{"formula": "Ge₅S₂Se₂Te", "sg": "R3m, no. 160", "xc": "r2SCAN meta-GGA", "hole mass (harmonic mean over directions) [m_e]": 0.460}
{"formula": "ScIn₃Ga₄O₁₂", "sg": "C2/m, no. 12", "xc": "r2SCAN meta-GGA", "remark": "doubtful", "hole mass (harmonic mean over directions) [m_e]": 3.178}
{"formula": "BeZnTe2", "sg": "I-42d", "xc": "DFT (PBEsol)", "hole mass (harmonic mean over directions) [m_e]": 0.255, "shear modulus (Hill average) [GPa]": 31.45, "Young's modulus (Hill average) [GPa]": 79.28, "elastic constant C11 [GPa]": 84.91, "elastic constant C12 [GPa]": 41.04}
{"formula": "SrBeSbH", "sg": "P3m1, no. 156", "xc": "DFT (PBEsol)", "hole mass (harmonic mean over directions) [m_e]": 0.630, "shear modulus (Hill average) [GPa]": 42.77, "Young's modulus (Hill average) [GPa]": 101.2, "elastic constant C11 [GPa]": 130.7, "elastic constant C12 [GPa]": 26.21}